{"formula": "MgPd6Si4", "sg": "P-6m2", "xc": "r2SCAN", "ρ [g/cm^3]": 7.84, "formation energy with respect to competing phases [meV/atom]": 15, "cohesive energy of the solid [eV per atom]": 4.70, "N(EF) [per eV per atom]": 0.29}